{"compound": "reaction Rh(CH2CHCH2)(CO)2* → Rh(CH2CHCH)(CO)2* + H* on Si-terminated MnP-type RhSi(011) (axes b < a < c) precovered with 3.8 CH2CHCH2 per nm²", "system": "surface cell area 1.58 nm²", "method": "rev-vdW-DF2", "remark": "this method missed its lab check on clean surfaces' barriers; the layer has a lower arrangement that the search missed; the barrier may be far too high, as the path may not begin at the reactant's lowest pose; the barrier may be too low, as DFT didn't follow the whole path", "E_a from the adsorbed reactant [eV]": 1.30, "difference in gas-referenced transition-state energy between the covered and clean surfaces (covered − clean) [eV]": 1.02}
{"compound": "reaction SiH3CH3* → CH3* + SiH3* on Si-terminated tetragonal MoSi2(112) precovered with 12.1 O per nm²", "system": "surface cell area 1.24 nm²", "method": "optB88-vdW//rev-vdW-DF2", "remark": "the same calculation in rev-vdW-DF2 missed its lab check on clean surfaces' barriers; the surface itself rearranges; the layer has a lower arrangement that the search missed; may include a further rebuilding of the surface; only an estimate, as no saddle converged", "E_a from the adsorbed reactant [eV]": 1.44}
{"compound": "chd* → cyclo[CH2CHCHCHCHCH]* + H* over molybdenum (110) precovered with 5.3 bromine atoms per nm²", "system": "1.12 nm² cell, chd: 1,3-cyclohexadiene", "method": "optB88-vdW//rev-vdW-DF2", "remark": "the same calculation in rev-vdW-DF2 missed its lab check on clean surfaces' barriers; the layer rearranges into a higher form than its reference, and a lower one may exist", "E_a from the adsorbed reactant [eV]": 0.29, "difference in gas-referenced transition-state energy between the covered and clean surfaces (covered − clean) [eV]": 1.21}
{"compound": "the reaction CH3CH(CH3)OH* → CH3CH(CH3)O* + H* on Co(0001)", "method": "r²SCAN+rVV10//rev-vdW-DF2", "remark": "the same calculation in rev-vdW-DF2 missed its lab check", "E_a from the adsorbed reactant [eV]": 0.71, "apparent activation energy relative to the gas-phase reactant [eV]": -0.13}